First-principles data

crystal	case	method	remark	saddle-point energy (isolated molecule + pristine glass taken as zero) [eV]
amorphous La2Hf2O7	reaction La-O + H2O → La-OH + H-O of one molecule with one La-O bond, at one 2.5 Å bond picked for a low product, with the attacked La bonded to 7 O, and the leaving O to 2 Hf and 1 La at angles of 105° and 108° to the bond	rev-vdW-DF2 on r2SCAN+rVV10 geometries	barely checked against measurements; a learned potential made the glass; other bonds change too; probably about 0.2 eV too low, to judge by coupled cluster on molecules; the search is unsure in glasses with a metal; the attacked bond doesn't fully break; the energy may include a settling of the glass	0.00